Calculated properties

Cu2In2SO3 (Cm); PBEsol; lowest optical-branch frequency at the BZ center (negative for an imaginary mode): 68.15 1/cm